Within r²SCAN, substitutional Fe on the Ta site ($\mathrm{Fe_{Ta}}$) in TaB$_{2}$ in P6/mmm, hexagonal is found to have a Fe Bader charge of 0.52 e, a local magnetic moment on Fe of 1.70 μB, a defect relaxation volume of -1.0 Å3 and a shortest iron-boron distance of 2.07 angstrom.

Vacancy-assisted Fe migration in TiSi in Pnma, orthorhombic (on the Ti site, paired with a V_Ti, axes b < c < a) was studied in r²SCAN, where its net Bader charge of the Fe atom in the transition state equals 0.29 e, its m_Fe at the TS equals 2.61 μB, its V$_{rel}$ (saddle point) equals 1.1 Å3, its d$_{min}$(Fe-Si) at the TS equals 2.49 angstrom and its d$_{min}$(Fe-Ti) at the TS equals 2.86 angstrom.

Within r²SCAN, a Fe interstitial defect ($\mathrm{Fe_{i}}$) in ZrSi$_{2}$ in Cmcm, orthorhombic is found to have a Fe Bader charge of -1.09 e, a local magnetic moment on Fe of 0 μB, a defect relaxation volume of 8.5 Å3 and a shortest iron-silicon distance of 2.20 angstrom.

Substitutional Fe on the N site ($\mathrm{Fe_{N}}$) in TaN in P-62m, hexagonal was studied in r²SCAN, where its Fe Bader charge equals -0.92 e, its local magnetic moment on Fe equals 0 μB, its defect relaxation volume equals 9.5 Å3, its shortest iron-tantalum distance equals 2.10 angstrom and its shortest iron-nitrogen distance equals 2.14 angstrom.